Computed values

With PBE0-D3(BJ)//ωB97X-D3(BJ), we obtain for gas-phase silyl group transfer between GaF₃ and Si₂H₆ producing Ga(SiH₃)F₂ and SiH₃F (remark: not checked against measurements) a ΔHr(T = 298 K) of -89.8 kJ mol⁻¹. Calculations on tetragonal Rh₂BaP₂ (No. 139) (r2SCAN-relaxed structure) with r2SCAN yield a ballistic conductance per unit area across the (001) plane of 0.428 ×10¹⁵ S/m², a ballistic conductance per unit area across the (100) plane of 0.562 ×10¹⁵ S/m², a ballistic conductance per unit area across the (110) plane of 0.601 ×10¹⁵ S/m², a ballistic conductance per unit area across the (101) plane of 0.562 ×10¹⁵ S/m² and a ballistic conductance per unit area across the (111) plane of 0.599 ×10¹⁵ S/m². Calculations on the gas-phase reaction RhI3 → RhI2 + I with a collision-limit estimate on ωB97M-V//PBE0-D3(BJ) with Lindemann falloff (remark: not checked against measurements; unsure, as CCSD(T) disagrees; a ground state's spin is unsure; the products need a change of spin) yield an upper bound on the rate constant as log10(k/s⁻¹), 300 °C, 100 Pa N₂ of -1.2. With RPBE//rev-vdW-DF2, we obtain for CH3Cl adsorbed on Mo(321) (remark: the same calculation in rev-vdW-DF2 missed its lab check on binding energies) a ΔG_ads (harmonic approximation, 200 °C, 10 Pa) of 0.84 eV, a ΔG_ads (harmonic approximation, 300 °C, 10 Pa) of 1.06 eV and a ΔG_ads (harmonic approximation, 400 °C, 10 Pa) of 1.28 eV. Calculations on the eighth transition state in the aqueous cleavage of the Si-N bond of Si(NH2)3-N(CH3)SiH3 (a cluster model of SiCN) by water (helped by H3PO4) (3 further explicit waters, etchant at 1 mol/L, associative path; at this point: H transfer) with B3LYP-D4/C-PCM yield a length of the Si–N bond to the leaving group of 1.822 Å and an imaginary frequency magnitude of 1028 1/cm. Calculations on the gas-phase dissociative ionization e⁻ + Ga(NMe2)3 → Ga(NMe2)2 + NMe2⁺ + 2 e⁻ with ωB97M-V//ωB97X-D3(BJ) (remark: not checked against measurements; a ground state's spin is unsure; the ion is taken intact, though it has a lower isomer) yield a 0 K thermochemical threshold energy of 11.99 eV. Calculations on CH2C(C)CH2 adsorbed on Ru(0001) with r2SCAN+rVV10//rev-vdW-DF2 (remark: the same calculation in rev-vdW-DF2 missed its lab check) yield an E_form using CH₄ gas and H₂ gas as references of 3.51 eV. Calculations on the reaction APTES → SiC9H23NO3* (in which the surface's N-Si bond parts; APTES = (3-aminopropyl)triethoxysilane) on amorphous Si3N4 with 4.3 NH2 and 4.3 NH per nm² (1.16 nm² cell, gas at 10 Pa) with transition-state theory on r2SCAN+rVV10 (remark: this method missed its lab check on sticking probabilities; its edge-sharing tetrahedra may be unusually reactive; one patch of a glass that a learned potential made; other bonds change too; the slab has a lower form; with estimated vibrations) yield a log10 kr (reverse reaction, kr in s⁻¹) at 250 °C of -4.1.